First-principles data

Formula; Space group; Method; Result
cubic La3Mg2Pd6; Im-3m, No. 229; r2SCAN; "stiffness matrix element C11 94.3 GPa; stiffness matrix element C12 62.9 GPa; stiffness matrix element C44 43.5 GPa"
TaVO4; C2/m; r2SCAN+U; "stiffness matrix element C11 282 GPa; stiffness matrix element C12 135 GPa; stiffness matrix element C13 113 GPa; stiffness matrix element C22 376 GPa; stiffness matrix element C23 106 GPa; stiffness matrix element C33 339 GPa"
cubic ScPd6Cu; Fm-3m, No. 225; r2SCAN; "stiffness matrix element C11 190 GPa; stiffness matrix element C12 153 GPa; stiffness matrix element C44 76.6 GPa"
hexagonal Nb2CrFe3; P63/mmc, No. 194; r2SCAN; "stiffness matrix element C11 313 GPa; stiffness matrix element C12 136 GPa; stiffness matrix element C13 89.3 GPa; stiffness matrix element C33 307 GPa; stiffness matrix element C44 71.0 GPa"